Task: estimate the r²SCAN+rVV10 result for wurtzite GaN co-doped with Zn (8.33% of cation sites) and Nb (4.17% of cation sites) (relaxed lattice parameters and positions (zero stress), one Ga42Zn4Nb2N48 SQS, no configurational averaging) (remark: not checked against measurements).
Answer: piezoelectrically stiffened longitudinal sound velocity along the c axis 7.84 km/s

Task: estimate the rev-vdW-DF2 result for the band of the Si-Si stretch of Si bonded to two Cl and two Si (mixed with the symmetric Si-Cl stretch of Cl bonded to Si; the higher in wavenumber of 2 such; one mode per cell) at the reacting site after the step SiCl2(g) → SiCl2* (at the two atoms of one dimer (bare Si and bare Si)) on bare silicon (001) surface with a 2×1 reconstruction (2.4 nm² per periodic cell) (remark: the product may have lower forms).
Answer: average interatomic distance in the bonds that stretch 2.332 Å

Q: What does r²SCAN-D4/SMD//B3LYP-D4 give for the reaction Si(OH)(NH2)3 + H3PO4 → NH3 + Si(OH)(NH2)2(OP(O)(OH)2) in water (1 M in pure H2O, no dissociation, no explicit solvent waters) (remark: checked against only a few measurements)?
A: The ΔG at 25 °C is -80.0 kJ/mol.

Q: What does HSE06 on r²SCAN+rVV10 geometries give for t-phase (P42/nmc) Hf0.5Zr0.5O2 with an uncompensated O-vacancy concentration of 3.12% of O sites (relaxed lattice parameters and positions (zero stress), one Hf16Zr16O62 SQS, no configurational averaging) (remark: not checked against measurements)?
A: The highest occupied level relative to that of the polar Pca2_1 phase, aligned at the anions is 0.52 eV and the conduction band minimum relative to that of the polar Pca21 phase (aligned at the anions) is 0.08 eV.

Task: estimate the r²SCAN molecular dynamics result for one impact of a neutral 25 eV Ar atom on Si3N4 (amorphous, rearranged, with NH2 and NH) (incident along the normal, on a line that passes 1.32 Å from N 3.1 Å below the top and 1.86 Å from N 2.8 Å below the top, slab at 0 K, at the moment of the greatest force on the projectile) (remark: one trajectory, not a mean; a learned potential made the glass).
Answer: F_net on the projectile 32.8 eV/Å, r_NN(projectile–Si) 1.62 Å, depth of the projectile relative to the highest host atom (positive below, negative above) 2.41 Å and kinetic energy of the projectile 5.04 eV

Q: What does r²SCAN on r²SCAN+rVV10 geometries give for a C atom (in C8H12Pt; bonded to 3 C) of reacted Pt(MeCp)Me3 (split into C8H12Pt (on Al and Ru), CH3 (on Al and Ru) and H (on Ru)) on pristine RuAl(110) (areal coverage of 1.00 per square nanometer) (remark: other products may be lower)?
A: The Bader effective charge of carbon in the ground state is -0.04 e, the q_Bader(C) with the core hole (hole charge included) is -1.23 e and the adsorbate Bader electron gain in the core-hole state (overstates charge transfer) is 0.83.

Q: What does ωB97M-V//ωB97X-D3(BJ) give for gaseous GeEtCl (name: chloro(ethyl)germanium)?
A: The Ge 4p AO contribution to the excess-electron MO (optimized anion) is 90 %, the Cl 3p AO contribution to the excess-electron MO (optimized anion) is 5 % and the r_rms (added-electron orbital, anion at its optimized geometry) is 2.0 Å.

Task: estimate the HSE06 result for oxygen vacancy near the Al2O3/GaN(0001) interface (amorphous Al2O3 side of interface 1, 1.1 Å in, GaN Ga face (0001), bonded to 2 Al + 1 Ga) (remark: one site in one model; this method missed its lab check).
Answer: Fermi contact coupling of 69Ga at the atom carrying the most spin, charge state +1 2360.9 MHz